Simulation summary

Formula  Symmetry  Functional  Remark  Formation energy from the elements [eV/atom]
Sc2InAlN4  Cmmm  PET-OMAD-S (machine-learned potential)  -  -1.2
Nb4ZnGeC2  P-6m2  PET-OMat-S (machine-learned potential)  -  -0.5
AgIn2  P63/mmc  PBEsol+D3(BJ)  -  0.0
SrCu2O3  Cmmm  DFT (PBEsol)  -  -1.4
CdPSe3  R-3  HSE06+D3(BJ)  -  -0.4
KLiCdO2  P3m1  DFT (PBEsol)  -  -1.4
CaLaIrCu  P3m1  optPBE-vdW  -  -0.5
MnZnSi  P4/nmm  DFT (PBEsol)  not the ground state  -0.2
In3GaN2As2  P3m1  rev-vdW-DF2  doubtful: it includes the strain energy of another functional's geometry  0.0
TiAuZn2  F-43m  vdW-DF  -  -0.3
NbMo2Si6  C222  HSE06 hybrid DFT  -  -0.5
PtPdCu2  Fm-3m  TM  -  -0.1
Co2Ni4AlGe5  I4/mmm  HSE06 hybrid DFT  -  -0.1
Ca2Au2Ag2SiGe3  C2  DFT-LDA  doubtful: it includes the strain energy of another functional's geometry  -0.5
NaBe4As3  R-3m  r2SCAN meta-GGA  -  -0.3
PtZn  P4/nmm  WC  doubtful: it includes the strain energy of another functional's geometry  -0.3
Sc2S  P-3m1  HSE06 hybrid DFT  -  -1.4
HfRhPtGa  I-4m2  optB86b-vdW  -  -0.9
Mn3V2O8  P-1  MS0  doubtful: it includes the strain energy of another functional's geometry  -2.2
Ag2Sb2SeS5  Cm  MACE-MPA-0 (machine-learned potential)  -  0.0
Mg2Hg4Se3S3  P1  WC  -  -0.6
Mg2Zn3STe4  R3m  PET-OMat-S (machine-learned potential)  -  -0.6
BeHgGe2P4  I-4  DFT-LDA  doubtful: it includes the strain energy of another functional's geometry  -0.1
BaCd2Ge2  I4/mmm  DFT (PBEsol)  -  -0.4